{"formula": "reaction Rh(acac)(CO)2* + H* → Rh(CO)2* + Hacac* on Rh(111)", "case": "Hacac: acetylacetone (enol), acac: acetylacetonate", "xc": "harmonic transition-state theory on rev-vdW-DF2", "remark": "this method missed its lab check on barriers; the saddle is only one stage's, and another may be higher; DFT didn't follow the whole path", "log10 of the forward reaction rate per site in s⁻¹ at unit coverages and 200 °C": -1.5, "log10 of the forward reaction rate per site in s⁻¹ at unit coverages and 300 °C": 1.2, "log10 of the forward reaction rate per site in s⁻¹ at unit coverages and 400 °C": 3.0, "log10(k_rev/s⁻¹) at 300 °C, per site at unit coverages": 5.8}